A neutral Cl vacancy (7-fold site) in CsKCl2 in P21/m (32-atom cell) was studied in DFT-PBEsol, where its calculated widest gap near the Fermi level equals 3.950 eV and its calculated gap between filled and empty levels equals 0.033 eV.
Within revPBE, a (100) slab of ZnAuGe$_2$ in No. 31 (6.0 Å thick film) (remark: doubtful: it includes the strain energy of another functional's geometry) is found to have a surface energy of 0.17 J/m2.